Crystal  Space group  Method  Result
As2 In3 P1  Imm2, No. 44  GFN1-xTB (tight binding)  Hill-averaged shear modulus GH 16.54 GPa; isotropic Young's modulus in the Voigt–Reuss–Hill (VRH) scheme 45.28 GPa; Hill-averaged Poisson ratio 0.369; Vickers hardness predicted by an empirical model 2.497 GPa; longitudinal sound velocity vl (polycrystalline) 3.881 km/s; aggregate shear-wave velocity VS 1.769 km/s
YAlO3  Imma  SevenNet-0 (machine-learned potential)  Hill-averaged shear modulus GH 86.57 GPa; isotropic Young's modulus in the Voigt–Reuss–Hill (VRH) scheme 224.2 GPa
Ti2HfCN2  I4mm  PET-MAD-S 1.6 (machine-learned potential)  Hill-averaged shear modulus GH 165.4 GPa; isotropic Young's modulus in the Voigt–Reuss–Hill (VRH) scheme 404.8 GPa; elastic constant C11 465.5 GPa; elastic constant C12 196.8 GPa; elastic constant C13 96.33 GPa; elastic constant C33 490.9 GPa
WMoRu6  P-6m2  MACE-MPA-0 (machine-learned potential)  Hill-averaged shear modulus GH 161.8 GPa; isotropic Young's modulus in the Voigt–Reuss–Hill (VRH) scheme 416.0 GPa; elastic constant C11 539.3 GPa; elastic constant C12 186.0 GPa; elastic constant C13 212.1 GPa; elastic constant C33 620.2 GPa